First-principles data

[DFT (r2SCAN)] PtIrRuV (space group No. 47), 193Ir Mössbauer effect: chemical isomer shift of Ir relative to iridium metal = 0.80 mm/s
[DFT (r2SCAN)] IrNdBa2O6 (space group No. 225), 193Ir Mössbauer effect: chemical isomer shift of Ir relative to iridium metal = 0.07 mm/s, Ir quadrupole splitting = 0.00 mm/s
[DFT (r2SCAN)] Ir2HfAl (space group I4/mmm), 193Ir Mössbauer spectrum: chemical isomer shift of Ir relative to iridium metal = 0.28 mm/s
[DFT (r2SCAN)] Zn6Pt5Ir (space group No. 10), 193Ir Mössbauer effect: chemical isomer shift of Ir relative to iridium metal = -1.04 mm/s
[r2SCAN+rVV10] GeIrS3 (space group P21/m), 193Ir Mössbauer spectrum: chemical isomer shift of Ir relative to iridium metal = -0.58 mm/s
[DFT (r2SCAN)] IrCr5 (space group No. 123), 193Ir Mössbauer effect: chemical isomer shift of Ir relative to iridium metal = 0.59 mm/s
[DFT (r2SCAN)] Ir2BaB2 (space group No. 70), 193Ir Mössbauer effect: chemical isomer shift of Ir relative to iridium metal = 0.96 mm/s
[DFT (r2SCAN)] Au2IrCoLa6 (space group No. 14), 193Ir Mössbauer effect: chemical isomer shift of Ir relative to iridium metal = 3.82 mm/s
[DFT (r2SCAN)] GaIr2Ti3 (space group No. 123), 193Ir Mössbauer effect: chemical isomer shift of Ir relative to iridium metal = 1.36 mm/s
[DFT (r2SCAN)] IrU3Rb2O12 (space group No. 166), 193Ir Mössbauer effect: chemical isomer shift of Ir relative to iridium metal = -0.79 mm/s
[r2SCAN+rVV10] IrY6Sb2 (space group No. 189), 193Ir Mössbauer effect: chemical isomer shift of Ir relative to iridium metal = 2.13 mm/s
[DFT (r2SCAN)] Ir4Rh4Ni (space group No. 139), 193Ir Mössbauer effect: chemical isomer shift of Ir relative to iridium metal = 0.57 mm/s
[DFT (r2SCAN)] IrRh2Ni4Co (space group No. 10), 193Ir Mössbauer effect: chemical isomer shift of Ir relative to iridium metal = 0.92 mm/s
[r2SCAN+rVV10] AlIrBa2 (space group No. 160), 193Ir Mössbauer effect: chemical isomer shift of Ir relative to iridium metal = 1.58 mm/s
[DFT (r2SCAN)] Au4IrY5 (space group No. 123), 193Ir Mössbauer effect: chemical isomer shift of Ir relative to iridium metal = 1.51 mm/s
[DFT (r2SCAN)] Sn3PdIr2Sc3 (space group No. 189), 193Ir Mössbauer effect: chemical isomer shift of Ir relative to iridium metal = 0.26 mm/s
[DFT (r2SCAN)] Ir2MgThH6 (space group No. 166), 193Ir Mössbauer effect: chemical isomer shift of Ir relative to iridium metal = 0.13 mm/s
[DFT (r2SCAN)] IrFe3Si4 (space group No. 146), 193Ir Mössbauer effect: chemical isomer shift of Ir relative to iridium metal = -0.13 mm/s
[DFT (r2SCAN)] SrIrSn5 (space group P4/mmm), 193Ir Mössbauer spectrum: chemical isomer shift of Ir relative to iridium metal = -0.91 mm/s
[DFT (r2SCAN)] Al2IrLa (space group No. 63), 193Ir Mössbauer effect: chemical isomer shift of Ir relative to iridium metal = 1.23 mm/s
[DFT (r2SCAN)] SnIr2Y2 (space group No. 15), 193Ir Mössbauer effect: chemical isomer shift of Ir relative to iridium metal = 1.22 mm/s
[DFT (r2SCAN)] Cu2Ir2La3Si4 (space group No. 71), 193Ir Mössbauer effect: chemical isomer shift of Ir relative to iridium metal = -0.02 mm/s
[DFT (r2SCAN)] AlWIr2 (space group No. 123), 193Ir Mössbauer effect: chemical isomer shift of Ir relative to iridium metal = 0.36 mm/s
[DFT (r2SCAN)] IrTc3 (space group No. 194), 193Ir Mössbauer effect: chemical isomer shift of Ir relative to iridium metal = 1.22 mm/s